First-principles data

amorphous InGaZnO4 with 6.9 OH per nm², surface O atom (bonded to Ga and In, and to Ti of the adsorbate; 0.4 Å below the adsorbate-free surface's top heavy atom) beside the adsorbed product of the step O-H* + Ti(NMe2)4 → O-Ti(NMe2)3* + HNMe2, coverage 0.86 per nm² by r2SCAN+rVV10 (remark: one small patch, and a learned potential made the glass; the surface is metastable, as it has a lower form; the product may have lower forms) => O-Ga bond distance 1.96 angstrom, O-In bond distance 2.09 angstrom, r(O_surf–Ti_ads) 1.90 angstrom